{"formula": "Nb substituting for W next to F substituting for S in free-standing single-layer 2H-WS2", "xc": "rev-vdW-DF2", "most stable charge state for EF at midgap [e]": 0.00}
{"formula": "NO at the S site of a free-standing CdI2-type (1T) SnS2 monolayer", "xc": "r²SCAN+rVV10", "remark": "a further charge may be stable", "most stable charge state for EF at midgap [e]": 0.00}